First-principles data

a-InGaZnO4 at a low density of 5.53 g/cm³, H atom (of a hydroxyl; nearest O at 0.973 and 1.94 Å; its O has Ga at 1.91 Å (which has 5 O), In at 2.18 Å (5 O)) at interstitial H (charge -1; as a hydroxyl; nearest metals Ga at 2.4 Å, In at 2.8 Å, In at 2.8 Å, Ga at 2.9 Å and Zn at 2.9 Å) by HSE06 on r2SCAN geometries (remark: such values missed their lab check, which had only other elements; a learned potential made the glass; it may ionize in a larger cell; metals trap two of the electrons, and in HSE06 such forms are almost never as stable as charge +1; includes a lasting rearrangement of the glass) -> quadrupole coupling C_Q of ²H 0.272 MHz, field-gradient asymmetry η 0.04